With r2SCAN+rVV10, we obtain for the P6_3/mmc Co (10-10)/Pm-3m NiAl (110) interface an ideal work of separation (W_sep) of 3.69 J/m^2, a shortest interatomic distance across the interface of 2.26 Å and a Φ(Co) − Φ(NiAl) of -0.06 eV. With DFT (r2SCAN), we obtain for crystalline Ti3WC4 on top of ZrO2, interfacial oxygen 2 nm⁻² (remark: a learned potential made the glass) a metal work function after separation from the dielectric of 5.295 eV and a work per unit area to separate the interface without relaxation of 3.088 J/m^2. Calculations on Fd-3m Gd2Sn2O7 (110) on top of Pa-3 MgTe2 (110) with r2SCAN+rVV10 with HSE06 band edges (remark: 4f levels left out) yield a valence band step from MgTe2 to Gd2Sn2O7 of -1.88 eV and a conduction band step from MgTe2 to Gd2Sn2O7 of 0.93 eV. With r2SCAN+rVV10 with HSE06 band edges, we obtain for Cmcm ZrSi (001) on top of F-43m SiC (110) (remark: this method failed a lab check: a barrier's change between two metals on one substrate) an electron injection barrier of 0.60 eV and a hole injection barrier of 1.62 eV. Calculations on NbB2 on 6H-SiC(000-1) with DFT (r2SCAN) yield an interface energy per unit area of 1.35 J/m^2. With r2SCAN+rVV10, we obtain for the P6_3/mmc Ti2AlN (0001)/Fd-3m MgSc2S4 (100) interface (remark: this method failed a lab check: work of separation) an ideal work of separation (W_sep) of 2.41 J/m^2. With HSE06 + SOC, we obtain for the In0.9375Al0.0625As0.8125Sb0.1875/In0.125Al0.5625Ga0.3125Sb heterojunction, (001) orientation, at the in-plane lattice constant of GaSb a conduction band step from In0.9375Al0.0625As0.8125Sb0.1875 to In0.125Al0.5625Ga0.3125Sb of 1.235 eV, a valence band step from In0.125Al0.5625Ga0.3125Sb to In0.9375Al0.0625As0.8125Sb0.1875 of -0.281 eV, a calculated band gap Eg of In0.9375Al0.0625As0.8125Sb0.1875 of 0.241 eV and a calculated band gap Eg of In0.125Al0.5625Ga0.3125Sb of 1.195 eV. With r2SCAN+rVV10, we obtain for the Fm-3m ZrN (100)/P6_3mc CdSe (11-20) interface a shortest interatomic distance across the interface of 2.80 Å and an interfacial dipole shift of -2.31 eV. Calculations on R-3m SnSb2Te4 (0001) on top of Fm-3m Li2Se (111) with r2SCAN+rVV10 with HSE06 band edges yield a valence band step from Li2Se to SnSb2Te4 of 0.63 eV and a conduction band step from Li2Se to SnSb2Te4 of -2.83 eV. With r2SCAN+rVV10, we obtain for Cd (0001) deposited on RhSi (110) a separation work of 1.57 J/m^2, a contact angle (CA) of 0 deg and an interlayer distance at the interface of 1.81 Å. Calculations on the Al2Si2O7/ML WS2 interface with dielectric-dependent PBE0 (remark: a learned potential made the glass; this method failed its lab check) yield a calculated band gap of the dielectric of 8.554 eV. With r2SCAN+rVV10, we obtain for the Imma MgB7 (001)/Fm-3m SnF3 (111) interface an ideal work of separation (W_sep) of 3.04 J/m^2, a shortest interatomic distance across the interface of 1.43 Å and an interfacial dipole shift of -1.21 eV. With DFT (r2SCAN), we obtain for PtGe2 on GaN(000-1) an interface energy per unit area of 1.45 J/m^2. With r2SCAN+rVV10, we obtain for the R-3m CaCN2 (01-12)/Pnma YCrO3 (100) interface an ideal work of separation (W_sep) of 1.45 J/m^2, a shortest interatomic distance across the interface of 2.27 Å and an interfacial dipole shift of -0.51 eV. With r2SCAN+rVV10, we obtain for the Pnnm FeP2 (010)/P6_3/mmc GaSe (0001) interface an ideal work of separation (W_sep) of 0.27 J/m^2, a shortest interatomic distance across the interface of 3.32 Å and an interfacial dipole shift of 0.23 eV. With r2SCAN+rVV10 with HSE06 band edges, we obtain for P63/mmc Ti(10-10) on P4/nmm LaSF(001) (remark: this method failed a lab check: a barrier's change between two metals on one substrate) an electron injection barrier of -0.33 eV and a hole injection barrier of 2.69 eV.